With r²SCAN+rVV10, we obtain for a sheet of PbGeI4 (C2/m) (4 layers) (remark: doubtful: the result may have an error that comes from the set-up or the analysis) a CBM effective mass of 0.26 mₑ.

With DFT-r2SCAN, we obtain for RhCsSe2 (R3m) a CBM effective mass of 0.41 mₑ.

With BEEF-vdW, we obtain for LiAgSc2Se4 (I-4) a CBM effective mass of 1.34 mₑ.

Calculations on a freestanding sheet of bismuth telluride (Bi2Te3) (R3m) (1-layer) with rVV10 yield a CBM effective mass of 0.08 mₑ.

Calculations on Zr4I4BrCl3 (P1) with r²SCAN+D3(BJ) (remark: doubtful) yield a CBM effective mass of 0.88 mₑ.

With optB86b-vdW, we obtain for ordered WS1.5Te0.5 (Cm) a CBM effective mass of 0.51 mₑ.

With DFT-r2SCAN, we obtain for Ag2Cr2SbS6 (C2/m) a CBM effective mass of 0.54 mₑ.

With DFT (LDA), we obtain for SnZrS4 (C2/m) (remark: doubtful: differences from other cells or methods may come from unequal k-meshes, smearings or other settings) a CBM effective mass of 0.83 mₑ.

With rVV10, we obtain for a freestanding sheet of Ga5InSe5S (Cm) (1-layer) a CBM effective mass of 0.16 mₑ.

With GLLB-SC, we obtain for Bi3Ca3As2PSeS2 (P1) a CBM effective mass of 0.53 mₑ.

Calculations on GaCrSe3 (Cmc2_1) with r²SCAN+rVV10 yield a CBM effective mass of 0.77 mₑ.

Calculations on a freestanding sheet of CuS2C2O6F6 (P-1) (number of layers: 2) with r²SCAN+D4 (remark: doubtful) yield a CBM effective mass of 3.62 mₑ.

With rVV10, we obtain for RhTeBr (R3m) a CBM effective mass of 0.62 mₑ.

Calculations on ZnCa2NAs (P2_1/m) with DFT-PBEsol yield a CBM effective mass of 0.68 mₑ.

Calculations on Zn2Hg2MgSe5 (I-4m2) with r²SCAN+D4 yield a CBM effective mass of 0.09 mₑ.

With HISS+SOC, we obtain for CdTlAsBr6 (P312) a CBM effective mass of 0.89 mₑ.

With rVV10, we obtain for copper(II) sulfate (CuSO4) (P2_1/m) (remark: not the ground state; doubtful) a CBM effective mass of 4.54 mₑ.

With DFT-r2SCAN, we obtain for HfSr2S4 (Pbam) a CBM effective mass of 0.59 mₑ.

Calculations on ordered CdTe0.5Se0.5 (P-4m2) with BLYP (remark: doubtful: the gap is so narrow that the bands may be inverted) yield a CBM effective mass of 0.03 mₑ.

Calculations on IrRbTe2 (R-3m) with DFT-r2SCAN yield a CBM effective mass of 0.25 mₑ.

With EV93, we obtain for SnInI3 (R-3) a CBM effective mass of 0.72 mₑ.

Calculations on Nb2Sn2PtS10 (Cm) with HISS (remark: doubtful) yield a CBM effective mass of 0.70 mₑ.

Calculations on In2RbCsAs2O (Cm) with vdW-DF3-opt2 yield a CBM effective mass of 0.14 mₑ.

Calculations on InRhBr6 (C2) with optB86b-vdW yield a CBM effective mass of 2.16 mₑ.

Calculations on a freestanding sheet of γ-H4NBr (P4/nmm) (1-layer) with DFT (LDA) yield a CBM effective mass of 0.63 mₑ.

Calculations on CsRbLiSb (P21/m) with DFT-PBEsol yield a CBM effective mass of 0.17 mₑ.

With SCAN, we obtain for NaMnCl3 (R-3) a CBM effective mass of 4.45 mₑ.

With r²SCAN+D3(BJ), we obtain for Ga2In2Bi2Se9 (C2/m) a CBM effective mass of 0.29 mₑ.

Calculations on Zn3Si2GeP6 (C2) with DFT-HSE06 yield a CBM effective mass of 0.22 mₑ.

With DFT-HSE06, we obtain for B5P2AsSb2 (Imm2) a CBM effective mass of 0.36 mₑ.

Calculations on ordered GeSe0.75Te0.25 (P2_1/m) with DFT-HSE06 yield a CBM effective mass of 0.26 mₑ.

Calculations on MoWS2Se2 (P2/m) with r²SCAN+D3(BJ) yield a CBM effective mass of 0.66 mₑ.